Calculated properties

- Ti2FeCo (space group P4/mmm), on the lattice of Ti2FeIr: PBEsol+DMFT largest paramagnetic-state d-shell local moment at long times 0.475 Bohr magnetons, maximum short-time (τ = 0) d-shell moment 1.727 Bohr magnetons, quasiparticle mass renormalization 1.648
- Cs2NiRhS4 (space group P2/c, monoclinic), -3% uniaxial strain along [010], other dimensions held: PBEsol+DMFT largest paramagnetic-state d-shell local moment at long times 0.649 Bohr magnetons, maximum short-time (τ = 0) d-shell moment 1.217 Bohr magnetons, quasiparticle mass renormalization 1.817
- CoCu4In (space group F-43m): PBEsol+DMFT largest paramagnetic-state d-shell local moment at long times 1.300 Bohr magnetons, maximum short-time (τ = 0) d-shell moment 1.733 Bohr magnetons, quasiparticle mass renormalization 3.744
- VCo2Ga (space group Pm-3m, cubic): PBEsol+DMFT largest paramagnetic-state d-shell local moment at long times 0.460 Bohr magnetons, maximum short-time (τ = 0) d-shell moment 1.868 Bohr magnetons, quasiparticle mass renormalization 1.688
- Mn5CoZn4 (space group P4/mmm, tetragonal): PBEsol+DMFT largest paramagnetic-state d-shell local moment at long times 3.318 Bohr magnetons, maximum short-time (τ = 0) d-shell moment 3.491 Bohr magnetons
- CrCd3Te4 (space group P-43m, cubic): PBEsol+DMFT largest paramagnetic-state d-shell local moment at long times 4.346 Bohr magnetons, maximum short-time (τ = 0) d-shell moment 4.433 Bohr magnetons
- modified-fluorite RuO2: PBEsol+DMFT largest paramagnetic-state d-shell local moment at long times 0.530 Bohr magnetons, maximum short-time (τ = 0) d-shell moment 1.679 Bohr magnetons, quasiparticle mass renormalization 1.674
- Cr2Pt9Cu (space group I4/mmm), I4/mmm order with 56% unlike pairs: PBEsol+DMFT largest paramagnetic-state d-shell local moment at long times 3.399 Bohr magnetons, maximum short-time (τ = 0) d-shell moment 3.670 Bohr magnetons
- CrCu3 (space group Pmmn), +2% biaxial strain in the (001) plane, other dimensions held: PBEsol+DMFT largest paramagnetic-state d-shell local moment at long times 4.067 Bohr magnetons, maximum short-time (τ = 0) d-shell moment 4.190 Bohr magnetons
- PdNb2Se6 (space group C2/m), -0.5% biaxial strain in the (100) plane: PBEsol+DMFT largest paramagnetic-state d-shell local moment at long times 0.058 Bohr magnetons, maximum short-time (τ = 0) d-shell moment 1.673 Bohr magnetons, quasiparticle mass renormalization 1.071
- CaTiMnP2 (space group I-4m2): PBEsol+DMFT largest paramagnetic-state d-shell local moment at long times 1.556 Bohr magnetons, maximum short-time (τ = 0) d-shell moment 2.438 Bohr magnetons, quasiparticle mass renormalization 2.546
- Co2Ga2S5 (space group P6_3/mmc, hexagonal), on the lattice of Fe2Ga2S5: PBEsol+DMFT largest paramagnetic-state d-shell local moment at long times 0.747 Bohr magnetons, maximum short-time (τ = 0) d-shell moment 1.503 Bohr magnetons, quasiparticle mass renormalization 2.651
- VPtSSe3 (space group P3m1, trigonal), on the lattice of TaPtSSe3: PBEsol+DMFT largest paramagnetic-state d-shell local moment at long times 1.159 Bohr magnetons, maximum short-time (τ = 0) d-shell moment 2.046 Bohr magnetons, quasiparticle mass renormalization 1.962
- FeIr4 (space group C2/m, monoclinic), -2% biaxial strain in the (001) plane: PBEsol+DMFT largest paramagnetic-state d-shell local moment at long times 1.083 Bohr magnetons, maximum short-time (τ = 0) d-shell moment 2.098 Bohr magnetons, quasiparticle mass renormalization 1.595
- Cr2FeGaN (space group P4/mmm, tetragonal), +2.4% biaxial strain in the (001) plane, other dimensions held: PBEsol+DMFT largest paramagnetic-state d-shell local moment at long times 1.185 Bohr magnetons, maximum short-time (τ = 0) d-shell moment 2.295 Bohr magnetons, quasiparticle mass renormalization 2.931
- Ti6CoS2 (space group P-62m, hexagonal): PBEsol+DMFT largest paramagnetic-state d-shell local moment at long times 0.153 Bohr magnetons, maximum short-time (τ = 0) d-shell moment 1.630 Bohr magnetons, quasiparticle mass renormalization 1.214